{"formula": "the gas-phase dissociative electron attachment e⁻ + CrO2(OH)(OiPr) → CrO2(OH) + OiPr⁻", "xc": "r2SCAN-D4//ωB97X-D3(BJ)", "remark": "not checked against measurements; the double hybrid and the other functionals disagree", "Eth (thermochemical, 0 K) [eV]": 1.79}
{"formula": "β-Ga2O3 (C2/m) with Ta on 8.33% of the Ga sites (3.2×10²¹ cm⁻³)", "case": "periodic array of neutral dopants, site beside 6 O, at the undoped r2SCAN lattice, site symmetry m, no spin-orbit coupling", "xc": "LAK on r2SCAN geometries", "remark": "not checked against measurements; dopant states pin the Fermi level, so the carrier count is an estimate", "dopant-induced energy shift of the lowest level arising from conduction-band-edge splitting in the majority-spin channel [eV]": -0.049, "spectral weight of the lowest majority-spin level of the split conduction band minimum [%]": 68, "doping-induced shift of the second-lowest majority-spin CBM sublevel [eV]": 0.406, "share of spectral weight in the second-lowest sublevel of the split CBM, majority spin [%]": 27}
{"formula": "non-crystalline ZrSiO4", "case": "reaction Si-O + NH3 → Si-NH2 + H-O of one molecule with one Si-O bond, at a typical Si–O–Si linkage of 120°, breaking bond 1.64 Å, target Si bonded to 4 O, leaving O to 2 Si", "xc": "PBE0-D3(BJ) on r2SCAN+rVV10 geometries", "remark": "barely checked against measurements; a learned potential made the glass; other bonds change too; probably about 0.2 eV too low, to judge by coupled cluster on molecules; the search is unsure in glasses with a metal; the highest of 2 saddles; includes the molecule's move from another atom, where it may react more easily", "barrier height from the molecule's lowest-energy configuration adjacent to the bond [eV]": 2.62}
{"formula": "pristine MgO(100)", "case": "ordered monolayer of the phosphonic acid C12H27O3P (R-PO(OH)2 → RPO3H* + H*, R = dodecyl, H* on a surface anion), molecules packed at 3.25 per nm², 2 to a cell", "xc": "r2SCAN+rVV10 on rev-vdW-DF2 geometries", "remark": "this kind of calculation missed its lab check; such changes were mostly too negative", "ΔΦ (vacuum level shift, no band bending) [eV]": 1.14}
{"formula": "initially bare rutile GeO2(110), after adsorbing 0.9 HCl per nm²", "case": "reaction HCl(g) → HCl(surface, split or whole), 1.07 nm² cell", "xc": "r2SCAN+rVV10", "remark": "not checked against measurements; sensitive to the slab's thickness", "mean differential reaction energy over the range from zero to this coverage [eV]": -1.84}
{"formula": "reaction Cu(Me-amd)* → Cu(CH3NC(CH3)NCH2)* + H* on Al-terminated θ-CuAl2(001) precovered with 6.8 CH3 per nm²", "case": "1.46 nm² cell, Me-amd: N,N'-dimethylacetamidinate", "xc": "r2SCAN+rVV10//rev-vdW-DF2", "remark": "the same calculation in rev-vdW-DF2 missed its lab check on clean surfaces' barriers; the surface itself rearranges; the layer rearranges into a higher form than its reference, and a lower one may exist", "ETS − EIS, with the adsorbed reactant as initial state [eV]": 1.96, "apparent activation energy relative to the gas-phase reactant [eV]": -2.34, "difference in gas-referenced transition-state energy between the covered and clean surfaces (covered − clean) [eV]": 1.93}
{"formula": "monoclinic ZrO2", "sg": "P21/c", "case": "Pd on Zr's site, charge -3, spin 1/2, about C1 symmetry, nucleus: O with 2 Zr at 1.96 to 2.05 Å and 1 Pd at 2.16 Å, 2.16 Å from the atom with the most spin", "xc": "PBEsol on HSE06 geometries", "isotropic ¹⁷O HFCC [MHz]": -49.8, "A_dip(¹⁷O) (A∥ = A_iso + 2A_dip) [MHz]": -8.68, "CQ(¹⁷O) [MHz]": -1.63, "Voronoi spin population of the atom [electrons]": 0.062}
{"formula": "reaction Ir(acac)3* → Ir(CH3C(O)CC(CH3)O)(acac)2* + H* on Ir(211) predosed with 2.2 Si per nm²", "case": "1.82 nm² cell, acac: acetylacetonate", "xc": "r2SCAN+rVV10//rev-vdW-DF2", "remark": "the same calculation in rev-vdW-DF2 missed its lab check on clean surfaces' barriers; the barrier may be far too high, as the path may not begin at the reactant's lowest pose", "ETS − EIS, with the adsorbed reactant as initial state [eV]": 0.88, "apparent activation energy relative to the gas-phase reactant [eV]": -2.84}